{"formula": "B_Si substitutional defect at the Si(111)-SiO₂ interface, graded-interface model", "case": "areal density 0.49 × 10¹⁴ cm⁻²", "xc": "r2SCAN", "remark": "a nearly equal site gives another shift; includes band bending; an idealized interface; this method failed its lab check", "potential step from the dopant (rise of SiO2's bands against Si's) [eV]": 0.20}